Computed values

Cr in an interstitial position (Cr_i) in orthorhombic HfO2 (#29) (with the pure elements as reservoirs) was studied in rev-vdW-DF2 with HSE06 band edges (remark: a lower state may be missing; not checked against measurements), where its defect formation energy at mid-gap equals 3.35 eV and its stable charge state q at midgap E_F equals 3 e.
Interstitial Co in rutile TiO2 (P42/mnm) (with the pure elements as reservoirs) was studied in r²SCAN with HSE06 band edges (remark: a lower state may be missing; not checked against measurements), where its defect formation energy at mid-gap equals -1.18 eV and its stable charge state q at midgap E_F equals 3 e.
Pb-site Al (AlPb) in tetragonal PbTiO3 (#99) (with the pure elements as reservoirs) was studied in rev-vdW-DF2 with HSE06 band edges (remark: not checked against measurements), where its defect formation energy at mid-gap equals -2.32 eV and its stable charge state q at midgap E_F equals 1 e.
Within rev-vdW-DF2 with HSE06 band edges, Al-site Ru (RuAl) in monoclinic YAl3N4 (#8) (an ordered alloy, on the 2a site with 4 N neighbours at a mean 1.95 Å, with the pure elements as reservoirs) (remark: not checked against measurements) is found to have a defect formation energy at mid-gap of 5.18 eV and a stable charge state q at midgap E_F of 1 e.
Within r²SCAN+rVV10 with HSE06 band edges, Mg on B's site in h-BN (P63/mmc) (with the pure elements as reservoirs) (remark: not converged with the cell's size; not checked against measurements) is found to have a defect formation energy at mid-gap of 5.09 eV and a stable charge state q at midgap E_F of -1 e.
Within r²SCAN with HSE06 band edges, Cr in an interstitial position (Cr_i) in GaN (with the pure elements as reservoirs) (remark: a lower state may be missing; an unsure finite-size correction; not checked against measurements) is found to have a defect formation energy at mid-gap of 4.60 eV and a stable charge state q at midgap E_F of 3 e.
O-site H (HO) in bixbyite In2O3 (#206) (with the pure elements as reservoirs) was studied in r²SCAN with HSE06 band edges (remark: not checked against measurements), where its defect formation energy at mid-gap equals 2.21 eV and its stable charge state q at midgap E_F equals 1 e.
Al-site Sn (SnAl) in zinc-blende AlP (with the pure elements as reservoirs) was studied in rev-vdW-DF2 with HSE06 band edges (remark: not checked against measurements), where its defect formation energy at mid-gap equals 1.34 eV and its stable charge state q at midgap E_F equals 1 e.
Within rev-vdW-DF2 with HSE06 band edges, interstitial As in diamond cubic Si (Fd-3m) (with the pure elements as reservoirs) (remark: a lower state may be missing; not checked against measurements) is found to have a defect formation energy at mid-gap of 3.67 eV and a stable charge state q at midgap E_F of 0.00 e.
Interstitial Li in cubic Sc2O3 (Ia-3) (with the pure elements as reservoirs) was studied in rev-vdW-DF2 with HSE06 band edges (remark: a lower state may be missing; not checked against measurements), where its defect formation energy at mid-gap equals -0.62 eV and its stable charge state q at midgap E_F equals 1 e.
Within HSE, Cl in an interstitial position (Cl_i) in GaSb (with the pure elements as reservoirs) (remark: an unsure finite-size correction; a lower state may be missing; not checked against measurements) is found to have a defect formation energy at mid-gap of 1.25 eV, a stable charge state q at midgap E_F of -1 e and a ΔE_f(q = -1) with the Fermi energy at the VBM of 1.68 eV.
Within r²SCAN with HSE06 band edges, Ta on Zn's site in zinc-blende ZnSe (F-43m) (with the pure elements as reservoirs) (remark: not checked against measurements) is found to have a defect formation energy at mid-gap of 2.22 eV and a stable charge state q at midgap E_F of 1 e.
Within HSE, Er on In's site in zinc-blende InAs (F-43m) (with the pure elements as reservoirs) (remark: the guest's 4f shell is frozen; not checked against measurements) is found to have a defect formation energy at mid-gap of -1.18 eV, a stable charge state q at midgap E_F of 0.00 e and a ΔE_f(q = 0) with the Fermi energy at the VBM of -1.18 eV.
A bismuth-for-aluminum substitution in CuAu-I Ga0.5Al0.5As (an ordered alloy, with the pure elements as reservoirs) was studied in rev-vdW-DF2 with HSE06 band edges (remark: not checked against measurements), where its defect formation energy at mid-gap equals 2.76 eV and its stable charge state q at midgap E_F equals 0.00 e.
Within HSE, Mo-site W (WMo) in 2H-MoSe2 (with the pure elements as reservoirs) (remark: a hybrid suits this metal reservoir poorly; not checked against measurements) is found to have a defect formation energy at mid-gap of 0.35 eV, a stable charge state q at midgap E_F of 0.00 e and a ΔE_f(q = 0) with the Fermi energy at the VBM of 0.35 eV.
W in an interstitial position (W_i) in C-type Y2O3 (with the pure elements as reservoirs) was studied in rev-vdW-DF2 with HSE06 band edges (remark: a lower state may be missing; an unsure finite-size correction; not checked against measurements), where its defect formation energy at mid-gap equals 4.79 eV and its stable charge state q at midgap E_F equals 3 e.
Within HSE, Ge on Al's site in α-AlF3 (R-3c) (with the pure elements as reservoirs) (remark: not checked against measurements) is found to have a defect formation energy at mid-gap of 6.08 eV, a stable charge state q at midgap E_F of 1 e, a ΔE_f(q = +1) with the Fermi energy at the VBM of 0.81 eV and a ΔE_f(q = -1) with the Fermi energy at the VBM of 13.99 eV.
Within rev-vdW-DF2 with HSE06 band edges, P-site O (OP) in zinc-blende BP (#216) (with the pure elements as reservoirs) (remark: not checked against measurements) is found to have a defect formation energy at mid-gap of 0.96 eV and a stable charge state q at midgap E_F of 0.00 e.
Within rev-vdW-DF2 with HSE06 band edges, Co on Al's site in ScAl7N8 (Cm) (an ordered alloy, on the 2a site with 4 N neighbours at a mean 1.91 Å, with the pure elements as reservoirs) (remark: not checked against measurements) is found to have a defect formation energy at mid-gap of 4.73 eV and a stable charge state q at midgap E_F of -1 e.
Within r²SCAN+rVV10 with HSE06 band edges, P-site S (SP) in cubic ordered InAs0.25P0.75 (#215) (an ordered alloy, with the pure elements as reservoirs) (remark: not checked against measurements) is found to have a defect formation energy at mid-gap of -0.81 eV and a stable charge state q at midgap E_F of 1 e.
Within HSE, As on Al's site in α-Al2O3 (R-3c) (with the pure elements as reservoirs) (remark: not checked against measurements) is found to have a defect formation energy at mid-gap of 7.97 eV, a stable charge state q at midgap E_F of 0.00 e, a ΔE_f(q = +2) with the Fermi energy at the VBM of 0.59 eV, a ΔE_f(q = 0) with the Fermi energy at the VBM of 7.97 eV, a ΔE_f(q = -1) with the Fermi energy at the VBM of 14.03 eV and a ΔE_f(q = -2) with the Fermi energy at the VBM of 20.43 eV.
Within rev-vdW-DF2 with HSE06 band edges, Zn in an interstitial position (Zn_i) in alpha-Si3N4 (with the pure elements as reservoirs) (remark: a lower state may be missing; not checked against measurements) is found to have a defect formation energy at mid-gap of 3.22 eV and a stable charge state q at midgap E_F of 1 e.
Al-site Mo (MoAl) in AlN (with the pure elements as reservoirs) was studied in HSE (remark: a hybrid suits this metal reservoir poorly; not checked against measurements), where its defect formation energy at mid-gap equals 4.56 eV, its stable charge state q at midgap E_F equals 1 e, its ΔE_f(q = +3) with the Fermi energy at the VBM equals -0.90 eV, its ΔE_f(q = +2) with the Fermi energy at the VBM equals 0.14 eV, its ΔE_f(q = +1) with the Fermi energy at the VBM equals 1.76 eV and its ΔE_f(q = 0) with the Fermi energy at the VBM equals 5.52 eV.
Within r²SCAN with HSE06 band edges, a substitutional Sb atom (SbGe) in Ge (with the pure elements as reservoirs) (remark: an unsure finite-size correction; not checked against measurements) is found to have a defect formation energy at mid-gap of 0.71 eV and a stable charge state q at midgap E_F of 1 e.
Within rev-vdW-DF2 with HSE06 band edges, Ga-site W (WGa) in GaP (with the pure elements as reservoirs) (remark: not checked against measurements) is found to have a defect formation energy at mid-gap of 3.04 eV and a stable charge state q at midgap E_F of 0.00 e.
Interstitial As in Si2ON2 (Cmc21) (with the pure elements as reservoirs) was studied in rev-vdW-DF2 with HSE06 band edges (remark: a lower state may be missing; not checked against measurements), where its defect formation energy at mid-gap equals 4.96 eV and its stable charge state q at midgap E_F equals 1 e.
Al-site B (BAl) in yttrium aluminum garnet (Y3Al5O12) (on the 24d site with 4 O neighbours at a mean 1.77 Å, with the pure elements as reservoirs) was studied in HSE (remark: not checked against measurements), where its defect formation energy at mid-gap equals 2.31 eV, its stable charge state q at midgap E_F equals 0.00 e, its ΔE_f(q = +2) with the Fermi energy at the VBM equals 0.49 eV, its ΔE_f(q = +1) with the Fermi energy at the VBM equals 1.30 eV and its ΔE_f(q = 0) with the Fermi energy at the VBM equals 2.31 eV.
Within r²SCAN+rVV10 with HSE06 band edges, Sn-site Nb (NbSn) in alpha-SnO (with the pure elements as reservoirs) (remark: an unsure finite-size correction; not checked against measurements) is found to have a defect formation energy at mid-gap of -0.08 eV and a stable charge state q at midgap E_F of 2 e.
Interstitial Al in zinc-blende GeSi (F-43m) (with the pure elements as reservoirs) was studied in r²SCAN with HSE06 band edges (remark: a lower state may be missing; not checked against measurements), where its defect formation energy at mid-gap equals 2.99 eV and its stable charge state q at midgap E_F equals 1 e.
Within HSE, Hf-site Ge (GeHf) in orthorhombic ordered Hf0.5Zr0.5O2 (#65) (with the pure elements as reservoirs) (remark: a hybrid suits this metal reservoir poorly; not checked against measurements) is found to have a defect formation energy at mid-gap of 6.69 eV, a stable charge state q at midgap E_F of 0.00 e, a ΔE_f(q = +2) with the Fermi energy at the VBM of 5.71 eV, a ΔE_f(q = 0) with the Fermi energy at the VBM of 6.69 eV and a ΔE_f(q = -2) with the Fermi energy at the VBM of 14.50 eV.
In-site Ti (TiIn) in cubic ordered In0.75Al0.25As (#215) (an ordered alloy, with the pure elements as reservoirs) was studied in rev-vdW-DF2 with HSE06 band edges (remark: not checked against measurements), where its defect formation energy at mid-gap equals -0.17 eV and its stable charge state q at midgap E_F equals 1 e.
S-site Te (TeS) in 2H-MoS2 (with the pure elements as reservoirs) was studied in HSE (remark: not checked against measurements), where its defect formation energy at mid-gap equals 1.14 eV, its stable charge state q at midgap E_F equals 0.00 e and its ΔE_f(q = 0) with the Fermi energy at the VBM equals 1.14 eV.